DFT results

[r2SCAN] hexagonal Ta2AlC (P63/mmc, No. 194), B_i diffusion, at rest B takes a site of C and pushes that atom out, at the highest saddle for diffusion within the (001) plane, B next to 3 Al and 2 Ta: d_min(B-Al) = 2.06 Å, d_min(B-Ta) = 2.30 Å, B offset from the nearest ideal Al position = 1.54 Å, B jump distance = 1.78 Å